Computed values

* In₂TeS₂ [Imm2, no. 44]: PBEsol+D3 (remark: doubtful: it includes the strain energy of another functional's geometry) energy of mixing from In2Te3 and In2S3 in the Imm2 structure 7.265 meV/atom
* In2Te2S [Cm]: PBEsol+D3 (remark: doubtful: it includes the strain energy of another functional's geometry) energy of mixing from In2Te3 and In2S3 in the Imm2 structure 25.05 meV/atom